First-principles data

YHfONS (space group P3m1), (01-11) surface / r²SCAN / surface energy: 1.0 J/m2
GeSe2 (space group Fdd2), (311) surface / r2SCAN+rVV10 / surface energy: 0.4 J/m2
Na3Au5S4 (space group Ccce), (021) slab / r²SCAN / surface energy: 0.4 J/m2
Ni12B3P (space group Pm), (111) slab, spin polarisation off / PBEsol / surface energy: 2.5 J/m2